Crystal; Space group; Functional; Birefringence; Refractive index
Mg2Si5O12; P2/c; r²SCAN, of the electrons alone, at long wavelengths; 0.011; 1.609